Calculations on an O atom (bonded to 1 In and 2 Ga at 1.85 to 2.24 Å) in amorphous InGaZnO4 with a low mass density of 5.24 g cm⁻³ (sample 7, generated by quenching, no defect introduced) with r2SCAN meta-GGA (remark: such values missed their lab check; a learned potential made the glass) yield a ¹⁷O quadrupole coupling constant (C_Q) of 5.08 MHz and an asymmetry parameter η of the electric field gradient tensor of 0.49.